{"formula": "Ta3Ni4Si4", "sg": "Immm", "xc": "DFT-PBE", "formation energy per atom [eV/atom]": -0.58}
{"formula": "Ti3Fe8Al", "sg": "P3m1", "xc": "DFT-r2SCAN", "formation energy per atom [eV/atom]": -0.20}
{"formula": "AlCrF6", "sg": "Imma", "xc": "DFT-r2SCAN", "bulk modulus K [GPa]": 72}
{"formula": "ScMn6Si6", "sg": "P6/mmm", "xc": "DFT-r2SCAN", "computed bandgap energy [eV]": 0.00}
{"formula": "NaScTi2O6", "sg": "R-3", "xc": "DFT-r2SCAN", "formation energy per atom [eV/atom]": -3.27}
{"formula": "Ruddlesden-Popper Sr2TiO4", "sg": "I4/mmm", "xc": "DFT-PBE", "formation energy per atom [eV/atom]": -3.05, "experiment": "formation enthalpy -2287.4 kJ/mol, or -3.3868 eV/atom (298 K)"}
{"formula": "ThCo2Ni3", "sg": "P6/mmm", "xc": "DFT-r2SCAN", "formation energy per atom [eV/atom]": -0.17}
{"formula": "RbNa2AuSi4", "sg": "Pmmn", "xc": "r2SCAN+rVV10", "formation energy per atom [eV/atom]": -0.14}
{"formula": "Ti5As3", "sg": "P63/mcm", "xc": "DFT-PBE", "ρ [g/cm^3]": 6.02, "formation energy ΔEcp relative to the most competing phases [meV per atom]": 26, "cohesive energy Ec [eV/atom]": 5.28, "total DOS at the Fermi energy [per eV per atom]": 1.32}
{"formula": "CdZn2P2", "sg": "P-3m1", "xc": "r2SCAN+rVV10", "ρ [g/cm^3]": 5.65, "formation energy ΔEcp relative to the most competing phases [meV per atom]": 30, "cohesive energy Ec [eV/atom]": 2.55}
{"formula": "Pd15Tl4Pb", "sg": "P4/mmm", "xc": "DFT-r2SCAN", "formation energy per atom [eV/atom]": -0.23}
{"formula": "Rb2YbZnF6", "sg": "Fm-3m", "xc": "DFT-HSE06", "computed minimum direct band gap [eV]": 1.61}